Compound, Space group, System, Functional, Energy quantum of the softest of the three localised bromine vibrations with the host held fixed [meV], Intermediate ħω of the three localized Br modes in a rigid host lattice [meV], Energy of the highest of the three local vibrational modes of Br in a frozen host lattice [meV]
cubic Ni, Fm-3m, "vacancy-trapped bromine, ferromagnetic, Br next to 12 Ni", RPBE, 10, 10, 10